Simulation summary

Task: estimate the rev-vdW-DF2//r²SCAN+rVV10 result for the etch step (*Si)2(*SiCl)SnCl → the surface without it + SnCl2(g) (SnCl2 leaving, with its neighbour's Cl; Sn in place of the reacting Si atom) on Cl-terminated Si(100)-(2×1) (one Cl per dimer atom) (computational cell spanning 1.18 nm² in the surface plane) (remark: r2SCAN+rVV10 missed its lab check on barriers; a structure isn't fully relaxed; for the first to leave a perfect terrace; the saddle may be that of another motion).
Answer: E_act 3.29 eV and reverse activation barrier measured from an intermediate state 0.33 eV

Task: estimate the rev-vdW-DF2//r²SCAN+rVV10 result for the etch step (*N)Si(OH)3 + H2O(g) + H2O(g) → *NH + H2O(g) + Si(OH)4(g) (H2O breaking the last Si-N back bond, with a second H2O as the proton's relay; once the site has reacted with 2 H2O) on non-crystalline Si₃N₄ with surface concentrations [NH₂] = 4.3 nm⁻² and [NH] = 4.3 nm⁻² (at the Si atom initially coordinated to three O at 1.63, 1.64 and 1.64 Å and one N at 1.71 Å, breaking the 1.71 Å bond, 1.16 nm² supercell) (remark: r2SCAN+rVV10 missed its lab check on barriers; its edge-sharing tetrahedra may be unusually reactive; one patch of a glass that a learned potential made; one site of one small amorphous model; the surface is metastable, as it has a lower form).
Answer: activation barrier relative to the adsorbed reactants 1.64 eV, transition-state energy relative to the separated reactants 0.47 eV, reverse barrier height measured from the adsorbed product state 1.59 eV and overall activation barrier including desorption (largest uphill energy difference from any state to a later one) 1.72 eV

Q: What does RPBE//r²SCAN+rVV10 give for the reaction N-AlCl2* + N2H4 → N-AlCl(NHNH2)* + HCl (co-reactant's ligand exchange; following N-H* + AlCl3 → N-AlCl2* + HCl; the grafted Al is bonded to one N and two NH2 of the surface) on AlN(10-10), with one NH2 on each top Al and one H on each top N (0.93 nm² cell) (remark: r2SCAN+rVV10 missed its lab check on barriers; a higher saddle may lie on the way)?
A: The E_act, greatest rise from an energy minimum to a first-order saddle point is 1.00 eV and the transition-state energy relative to the separated reactants is 1.01 eV.

Q: What does rev-vdW-DF2//r²SCAN+rVV10 give for the reaction SnCl3* + H* → SnCl2* + HCl(g) (elimination from an adsorbed fragment; the group's Cl leaves with the other site's H) at two bonded surface atoms (Ge-SnCl3 and Ge-H) on H-covered Ge(110) surface, apart from the reacting sites (cell cross-section 1.36 nm² parallel to the surface) (remark: not checked against measurements; no saddle was found; the path's product lies well above the lowest)?
A: The ΔE‡ is 1.53 eV.

Task: estimate the RPBE//r²SCAN+rVV10 result for the ligand transfer F* + Si(CH3)4 → CH3* + SiF(CH3)3, which hands CH3 to a top Hf atom (originally bonded to 6 F) on amorphous-phase HfOF₂ (simulation cell with a 1.39 nm² cross-section parallel to the surface) (remark: r2SCAN+rVV10 missed its lab check on barriers; a higher saddle may lie on the way; one site of one small amorphous model; the barrier may be largely the molecule's release from another site).
Answer: activation barrier relative to the adsorbed state 2.01 eV, transition-state energy relative to the separated reactants 2.31 eV, E_a,rev (from the adsorbed products) 1.32 eV and maximum energy climb along the path through desorption, from any state to a later one 2.31 eV

Task: estimate the r²SCAN+rVV10 result for the etch step *GaF + *N + HF(g) + HF(g) → *GaF-F + *N-H + HF(g) (HF splitting its H-F bond over GaF and N, with a second HF as the proton's relay) on (101̄0) face of GaN with one F adsorbed on each topmost Ga site and one H on each topmost N site (computational cell spanning 0.99 nm² in the surface plane) (remark: not checked against measurements; a higher saddle may lie on the way; a lower path may exist; the molecule first splits at other atoms; the saddle covers only a later part of the step).
Answer: activation barrier relative to the adsorbed reactants 1.89 eV and transition-state energy relative to the separated reactants 0.69 eV

Q: What does r²SCAN on r²SCAN+rVV10 geometries give for the reaction Si-O + NH3 → Si-NH2 + H-O of one molecule with one Si-O bond in amorphous phase of Zn₂SiO₄ (attack on Si with 4 O ligands, at one bond of length 1.6 Å selected for a low TS, leaving O attached to 1 Si and 1 Zn at 109° relative to the bond) (remark: barely checked against measurements; a learned potential made the glass; other bonds change too; probably about 0.2 eV too low, to judge by coupled cluster on molecules; the search is unsure in glasses with a metal; includes the molecule's move from another atom, where it may react more easily; leaves out any barrier to the bond's final parting)?
A: The E_TS − E(lowest state of the molecule beside the bond) is 1.11 eV.

Task: estimate the r²SCAN+rVV10 result for the reaction Si-O + HCl → Si-Cl + H-O of one molecule with one Si-O bond in amorphous phase of Si₄O₅N₂ (at the bond with the lowest-energy activated complex found) (remark: barely checked against measurements; a learned potential made the glass; probably about 0.2 eV too low, to judge by coupled cluster on molecules).
Answer: E_TS − E(lowest state of the molecule beside the bond) 0.52 eV

Q: What does r²SCAN+rVV10 give for the reaction O-H* + O-InCl2* → (O)2InCl* + HCl (later ligand exchange; following O-H* + InCl3 → O-InCl2* + HCl; the grafted In is bonded to one O and one OH of the surface) on hydroxylated bixbyite In₂O₃(111) surface with a bridging OH density of 3.4 nm⁻² (cell cross-section 1.78 nm² parallel to the surface) (remark: this method missed its lab check on barriers)?
A: The ΔE‡ is 2.24 eV, the activation energy of the reverse reaction starting from an intermediate is 0.15 eV and the overall barrier height, largest energy difference between any state and a later, higher one, counting desorption is 2.66 eV.

Task: estimate the HSE06-D3(BJ)//r²SCAN+rVV10 result for the etch step (*NH)(*O)Si(OH)2 + H2O(g) + H2O(g) → (*O)Si(OH)3 + *NH2 + H2O(g) (H2O breaking the Si-N back bond, with a second H2O as the proton's relay; once the site has reacted with 1 H2O) on amorphous Si₂N₂O surface bearing 1.7 NH₂ groups, 3.4 OH groups and 3.4 NH groups per square nanometer (at the Si atom initially coordinated to three O at 1.62, 1.63 and 1.66 Å and one N at 1.71 Å, breaking the 1.71 Å bond, 1.18 nm² supercell) (remark: r2SCAN+rVV10 missed its lab check on barriers; a higher saddle may lie on the way; its edge-sharing tetrahedra may be unusually reactive; one patch of a glass that a learned potential made; one site of one small amorphous model; the surface is metastable, as it has a lower form).
Answer: activation barrier relative to the adsorbed reactants 2.27 eV, transition-state energy relative to the separated reactants 0.75 eV, reverse barrier height measured from the adsorbed product state 0.50 eV and overall activation barrier including desorption (largest uphill energy difference from any state to a later one) 2.34 eV

Q: What does r²SCAN+rVV10 give for the reaction O-H* + O-Cu(hfac)* → (O)2Cu* + Hhfac (later ligand exchange; following O-H* + Cu(hfac)2 → O-Cu(hfac)* + Hhfac; the grafted Cu is bonded to one O and one OH of the surface) on amorphous SiO2 with 4.1 OH per nm² (1.45 nm² cell) (remark: this method missed its lab check on barriers; a higher saddle may lie on the way; a lower path may exist; may be largely strain; one patch of a glass that a learned potential made)?
A: The ΔE‡ is 1.43 eV, the activation energy of the reverse reaction starting from the adsorbed products is 0.46 eV and the overall barrier height, largest energy difference between any state and a later, higher one, counting desorption is 1.95 eV.

Task: estimate the HSE06-D3(BJ)//r²SCAN+rVV10 with a CCSD(T) cluster correction result for the etch step (*C)2(*CH)CH + HF(g) + HF(g) → (*C)2(*CH)CF + HF(g) + H2(g) (HF replacing H, with a second HF as the proton's relay) on diamond(100)-(2×1), with one H on each dimer atom (1.01 nm² cell) (remark: r2SCAN+rVV10 missed its lab check on barriers; the saddle may be that of another motion).
Answer: activation barrier relative to the adsorbed reactants 3.66 eV, transition-state energy relative to the separated reactants 3.24 eV and reverse barrier height measured from the adsorbed product state 2.79 eV

Task: estimate the RPBE//r²SCAN+rVV10 result for the reaction BCl* → B* + Cl* (decomposition of an adsorbed fragment; the group's Cl moves to a surface Ge atom that is two bonds from its site) bridging the two atoms of one dimer (Ge and Ge) on otherwise adsorbate-free Si(001)(2×1) whose topmost atomic layer is Ge (calculated in a cell of 2.36 square nanometers) (remark: r2SCAN+rVV10 missed its lab check on barriers; a state with two lone dangling bonds may have a lower, spin-polarized form; the reference surface isn't in its lowest form).
Answer: reaction barrier 1.49 eV and E_a,rev 0.48 eV

Task: estimate the r²SCAN+rVV10 result for the reaction SiH3CH3(g) → SiH2CH3* + H* (dissociative adsorption; SiH2CH3 goes to the C atom and H to the Si atom) at two bonded surface atoms (bare Si and bare C) on otherwise H-passivated 4H-SiC (112̄0) surface (calculated in a cell of 1.07 square nanometers) (remark: this method missed its lab check on barriers).
Answer: energy barrier relative to the adsorbed reactants 0.26 eV, transition-state energy relative to the separated reactants -0.34 eV, E_a,rev 2.39 eV and overall energy barrier (largest rise from any state to a subsequent one) 0.26 eV

Task: estimate the ωB97M-V//r²SCAN+rVV10 result for the etch step *Ga + *OH + HCl(g) + H2O(g) → *Ga-Cl + H2O(g) + H2O(g) (HCl turning OH into H2O, with H2O as the proton's relay) on GaAs(110) with one OH on each top Ga and one H on each top As (simulation cell with a 1.35 nm² cross-section parallel to the surface) (remark: not checked against measurements; a higher saddle may lie on the way; a lower path may exist; the saddle covers only a later part of the step; the saddle may be that of another motion; the surface is metastable, as it has a lower form).
Answer: activation barrier from the start of the path 0.18 eV and transition-state energy relative to the separated reactants -1.03 eV

Q: What does ωB97M-V//r²SCAN+rVV10 give for the reaction NH3(g) + CH3* → NH2* + CH4(g) (exchange with a surface group; the molecule's H atom bonds to the surface group's C atom, and the rest of the molecule stays on the surface) at a surface Sc atom next to N on otherwise clean GaN(101̄0) surface (neighbouring N atom carrying H, lateral cell area 1.32 nm²) (remark: not checked against measurements)?
A: The activation barrier relative to the adsorbed state is 0.66 eV, the transition-state energy relative to the separated reactants is -1.06 eV and the activation energy of the reverse reaction starting from the adsorbed products is 1.27 eV.

Task: estimate the RPBE//r²SCAN+rVV10 result for the reaction NH3(g) → NH2* + H* (dissociative adsorption; NH2 goes to the Ge atom and H to the Sn atom) at neighbouring atoms of two dimers in one row (bare Ge and bare Sn) on clean Ge(001)-2×1 (2.56 nm² cell) (remark: r2SCAN+rVV10 missed its lab check on barriers).
Answer: activation barrier relative to the adsorbed state 1.55 eV, transition-state energy relative to the separated reactants 0.92 eV and E_a,rev 0.67 eV

Q: What does PBE0-D3(BJ) on r²SCAN+rVV10 geometries give for the reaction Zr-O + H2S → Zr-SH + H-O of one molecule with one Zr-O bond in amorphous phase of ZrO₂ (local geometry of one bond selected for a low transition state: length 2.01 Å, Zr–O–Zr angles involving it 99° and 151°, 6 O nearest neighbours at the attacked Zr, 3 Zr at the leaving O) (remark: barely checked against measurements; a learned potential made the glass; other bonds change too; probably about 0.2 eV too low, to judge by coupled cluster on molecules; the search is unsure in glasses with a metal; the highest of 2 saddles; includes the molecule's move from another atom, where it may react more easily; next to no barrier is left with zero-point energy; the attacked bond doesn't fully break; a higher saddle may lie on the way)?
A: The E_TS − E(lowest state of the molecule beside the bond) is 0.04 eV.

Task: estimate the rev-vdW-DF2//r²SCAN+rVV10 result for the reaction Ta(NtBu)(NEt2)3 → Ta(NtBu)(NEt2)2* + NEt2* (dissociative adsorption) on TiN(100) clean surface (cell cross-section 1.16 nm² parallel to the surface) (remark: r2SCAN+rVV10 missed its lab check on barriers; crowded by its periodic images).
Answer: activation barrier relative to the adsorbed state 1.49 eV, transition-state energy relative to the separated reactants -0.81 eV, E_a,rev 0.88 eV and overall energy barrier (largest rise from any state to a later one) 1.49 eV

Task: estimate the ωB97M-V//r²SCAN+rVV10 result for the ligand transfer O* + BF3 → O-BF2* + F*, which hands F to a top Zn atom (originally bonded to 3 O) on bare wurtzite ZnO(10-10) (1.34 nm² cell) (remark: not checked against measurements; a higher saddle may lie on the way).
Answer: activation barrier relative to the adsorbed state 0.50 eV

Q: What does ωB97M-V//r²SCAN+rVV10 give for the ligand transfer F* + Al(C2H5)3 → C2H5* + AlF(C2H5)2, which hands C2H5 to a top Al atom (originally bonded to 2 O and 2 F) on fluorinated α-Al₂O₃(0001) with 10.2 F/nm² (simulation cell with a 1.37 nm² cross-section parallel to the surface) (remark: r2SCAN+rVV10 missed its lab check on barriers; a higher saddle may lie on the way; the starting site has a lower form)?
A: The activation barrier relative to the adsorbed state is 0.11 eV, the transition-state energy relative to the separated reactants is -1.41 eV and the E_a,rev (from the adsorbed products) is 0.37 eV.

Q: What does r²SCAN+rVV10 give for the ligand transfer F* + Si(CH3)3(NMe2) → NMe2* + SiF(CH3)3, which hands NMe2 to a top In atom (originally bonded to 6 F) on (011̄2) InF₃ (simulation cell with a 1.17 nm² cross-section parallel to the surface) (remark: this method missed its lab check on barriers; a lower path may exist)?
A: The activation barrier relative to the adsorbed state is 0.88 eV, the transition-state energy relative to the separated reactants is -0.25 eV and the E_a,rev (from the adsorbed products) is 0.47 eV.

Q: What does HSE06-D3(BJ)//r²SCAN+rVV10 give for the reaction O-Ti(OEt)3* + H2O → O-Ti(OH)(OEt)2* + EtOH (co-reactant's ligand exchange; following O-H* + Ti(OEt)4 → O-Ti(OEt)3* + EtOH; the grafted Ti is bonded to one O and one OH of the surface) on hydroxylated anatase TiO2(001), with 4.7 terminal OH per nm² (1.28 nm² cell) (remark: r2SCAN+rVV10 missed its lab check on barriers)?
A: The activation barrier relative to the adsorbed state is 0.65 eV, the transition-state energy relative to the separated reactants is 0.20 eV, the activation energy of the reverse reaction starting from the adsorbed products is 0.77 eV and the overall barrier height, largest energy difference between any state and a later, higher one, counting desorption is 0.85 eV.

Q: What does RPBE//r²SCAN+rVV10 give for the reaction Ga(C2H5)3(g) → Ga(C2H5)2* + C2H5* (dissociative adsorption; Ga(C2H5)2 goes to the Sb atom and C2H5 to the In atom) at two bonded surface atoms (bare In and bare Sb) on clean InSb(110) (1.80 nm² cell) (remark: r2SCAN+rVV10 missed its lab check on barriers)?
A: The activation barrier relative to the adsorbed state is 0.26 eV, the transition-state energy relative to the separated reactants is 0.77 eV, the E_a,rev is 0.70 eV and the overall energy barrier (largest rise from any state to a later one) is 0.77 eV.

Q: What does r²SCAN+rVV10 give for the etch step *Ta + *Br → TaBr(g) (the Ta is an adatom, and takes Br from the terrace) on Ta(110) with a terrace Br coverage of 0.8 nm⁻² (simulation cell with a 1.23 nm² cross-section parallel to the surface) (remark: not checked against measurements; a higher saddle may lie on the way)?
A: The kinetic barrier is 0.43 eV.

Q: What does rev-vdW-DF2 on r²SCAN+rVV10 geometries give for the reaction Nb-O + NH3 → Nb-NH2 + H-O of one molecule with one Nb-O bond in amorphous phase of Nb₂O₅ (at the bond with the lowest-energy activated complex found) (remark: barely checked against measurements; a learned potential made the glass; probably about 0.2 eV too low, to judge by coupled cluster on molecules; the search is unsure in glasses with a metal)?
A: The E_TS − E(lowest state of the molecule beside the bond) is 1.20 eV.

Task: estimate the RPBE//r²SCAN+rVV10 result for the etch step (*Cl)(*SbH)GaCl2 → the surface without it + GaCl3(g) (GaCl3 leaving; once the site has reacted with 3 HCl) on clean GaSb(110) surface (simulation cell with a 1.58 nm² cross-section parallel to the surface) (remark: not checked against measurements; no saddle was found).
Answer: kinetic barrier 0.40 eV

Q: What does HSE06-D3(BJ)//r²SCAN+rVV10 give for the reaction Cl* + H* → HCl(g) (recombinative desorption) at two bonded surface atoms (Al-Cl and Sb-H) on otherwise clean AlSb(110) (1.61 nm² cell) (remark: r2SCAN+rVV10 missed its lab check on barriers)?
A: The ΔE‡ is 1.52 eV, the activation energy of the reverse reaction starting from the adsorbed products is 0.25 eV and the overall barrier height, largest energy difference between any state and a later, higher one, counting desorption is 1.71 eV.

Task: estimate the ωB97M-V//r²SCAN+rVV10 result for the etch step *Ta + *OH + HCl(g) → *Ta-Cl + H2O(g) (HCl turning OH into H2O) on a-Ta₂O₅ surface, OH coverage 4.7 nm⁻² (simulation cell with a 1.27 nm² cross-section parallel to the surface) (remark: not checked against measurements; a barrierless path may exist; a higher saddle may lie on the way; one patch of a glass that a learned potential made; the saddle covers only a later part of the step; the surface is metastable, as it has a lower form).
Answer: activation barrier from the start of the path 0.37 eV and transition-state energy relative to the separated reactants -0.39 eV

Task: estimate the r²SCAN+rVV10 result for the reaction O-SnCl3* + H2O → O-SnCl2(OH)* + HCl (co-reactant's ligand exchange; following O-H* + SnCl4 → O-SnCl3* + HCl; the grafted Sn is bonded to one O and one OH of the surface) on a-InGaZnO₄ slab with a surface OH concentration of 6.9 per nm² (calculated in a cell of 1.16 square nanometers) (remark: this method missed its lab check on barriers; a higher saddle may lie on the way; no saddle was found; one patch of a glass that a learned potential made; other bonds change too).
Answer: energy barrier relative to the adsorbed reactants 1.29 eV

Q: What does RPBE//r²SCAN+rVV10 give for the etch step *ReO3 + *Cl → ReO3Cl(g) (the Re is an adatom, and takes Cl from the terrace) on Re(0001) with a terrace Cl coverage of 1.0 nm⁻² (simulation cell with a 1.05 nm² cross-section parallel to the surface) (remark: not checked against measurements; a higher saddle may lie on the way; a lower path may exist; the products lie above the transition state; the saddle covers only part of the step)?
A: The kinetic barrier is 0.52 eV and the maximum energy climb along the path through desorption, from any state to a later one is 2.18 eV.

Task: estimate the RPBE//r²SCAN+rVV10 result for the reaction Si2H6(g) → SiH3* + SiH3* (dissociative adsorption; SiH3 goes to the Al atom and SiH3 to the As atom) at two bonded surface atoms (bare Al and bare As) on pristine (110) facet of AlAs (calculated in a cell of 1.36 square nanometers) (remark: r2SCAN+rVV10 missed its lab check on barriers).
Answer: energy barrier relative to the adsorbed reactants 1.18 eV, transition-state energy relative to the separated reactants 1.28 eV, E_a,rev 1.40 eV and overall energy barrier (largest rise from any state to a subsequent one) 1.28 eV